α-cristobalite SiO₂(101) at a single-silanol coverage of 4.9 groups/nm², etch step (*O)3SiH + HF(g) + H2O(g) → (*O)2SiHF + *OH + H2O(g) (HF breaking the Si-O back bond, with H2O as the proton's relay), simulation cell of 1.63 nm²; HSE06-D3(BJ)//r²SCAN+rVV10 with a ωB97M-V cluster correction (remark: r2SCAN+rVV10 missed its lab check on barriers); E(TS) − E(adsorbed reactants) 1.22 eV; energy of the transition state with respect to the infinitely separated reactants -0.03 eV; activation energy of the reverse reaction starting from the adsorbed products 0.40 eV